DFT results

compound, symmetry, case, method, remark, result
ordered AlSb0.5As0.5, "P-4m2, No. 115", "Fe substituting for Al (Fe_Al), ordered alloy, chemical potentials referenced to the elemental phases", rev-vdW-DF2 with HSE06 band edges, not checked against measurements, "formation energy with the Fermi level at midgap 2.08 eV; energetically most favorable charge state, Fermi level halfway between VBM and CBM 0.00 e"
ordered AlSb0.75As0.25, "P-43m, No. 215", "Si substituting for As (Si_As), ordered alloy, chemical potentials referenced to the elemental phases", hybrid DFT (HSE06), not checked against measurements, "formation energy with the Fermi level at midgap 1.55 eV; energetically most favorable charge state, Fermi level halfway between VBM and CBM -1 e; formation energy in the -1 charge state with the Fermi level at the valence band maximum 2.26 eV"
ordered Mg0.125Zn0.875Se, "F-43m, No. 216", "Nb substituting for Zn (Nb_Zn), ordered alloy, Wyckoff position 4b coordinated by 4 Se atoms at 2.47 Å on average, using elemental reservoirs", rev-vdW-DF2 with HSE06 band edges, not checked against measurements, "formation energy with the Fermi level at midgap 1.94 eV; energetically most favorable charge state, Fermi level halfway between VBM and CBM 1 e"
ordered Mg0.75Cd0.25Te, "P-43m, No. 215", "interstitial W atom (W_i), ordered alloy, chemical potentials referenced to the elemental phases", hybrid DFT (HSE06), a lower state may be missing; a hybrid suits this metal reservoir poorly; not checked against measurements, "formation energy with the Fermi level at midgap 5.45 eV; energetically most favorable charge state, Fermi level halfway between VBM and CBM 2 e; formation energy in the +3 charge state with the Fermi level at the valence band maximum 1.93 eV; formation energy in the +2 charge state with the Fermi level at the valence band maximum 2.69 eV; formation energy in the +1 charge state with the Fermi level at the valence band maximum 4.18 eV; formation energy in the 0 charge state with the Fermi level at the valence band maximum 5.89 eV"